Computed values

compound & case & theory & remark & result \\
\hline
unsupported (1̄11) nanosheet comprising 5 cationic layers of m-HfO₂ (P21/c) & lattice relaxed parallel to the surface, original as-cut areas, both faces bare & one-shot HSE06 on r2SCAN+rVV10 orbitals and geometries & not checked against measurements & E_surf (mean of both faces) 1.10 J/m^2; E_rel (reference: bulk monoclinic P21/c) 300.4 meV per cation \\
unsupported (010) nanosheet comprising 6 cationic layers of m-ZrO₂ (P21/c) & H₂O uptake: 4 per 27 Å² per face & r2SCAN+rVV10 & this method missed its lab check & E_surf (mean of both faces, relative to the crystal and free H2O at 0 K) -1.08 J/m^2; ΔE per adsorbed H₂O with respect to the clean film (negative when adsorption is favored) -1.122 eV \\